clean a-InGaZnO4 slab, C atom (bonded to 3 H and N; one of 10 alike) of intact adsorbed Ta(NMe2)5, adsorption density 0.86 nm⁻²
functional: r2SCAN ΔSCF on r2SCAN+rVV10 geometries
remark: its lab check passed, but had no case like this; one small patch, and a learned potential made the glass; partly dissociated, with a bond stretched by over 18%; at best metastable, as a reacted form is lower; a bond of the surface opens
EB(C 1s) (adsorbate-free surface E_vac = 0, calibrated to one experimental line): 291.19 eV